| Formula | System | Theory | Remark | Result |
|---|---|---|---|---|
| oxygen vacancy near the interface between nitrided SiO2 and the polar faces of 4H-SiC | 5.6 Å into the amorphous SiO2 from interface 1, the Si face, (0001), of 4H-SiC against nitrided SiO2, total charge 0, reaction: Si-Si + H2O → Si-OH + H-Si | DFT-r2SCAN | one path at one site in one model; may include a change elsewhere in the stack; not checked against measurements | E_IS relative to neutral site + H2O(g) -0.28 eV; saddle-point energy relative to the neutral site and H2O at infinite separation 0.82 eV; energy of the reaction-path end point relative to the neutral site and H2O at infinite separation -2.62 eV |
| stibnite Sb2S3 | substitutional P on the S site (P_S), substitutional on Wyckoff site 4c, surrounded by 3 antimony atoms at a mean 2.72 Å, atoms taken from and returned to the pure elements | DFT-HSE06 | not checked against measurements | defect formation energy E^f for a mid-gap Fermi level 1.13 eV; stable charge state q at midgap E_F -1 e; formation energy in the -1 charge state with the Fermi level at the valence band maximum 2.05 eV |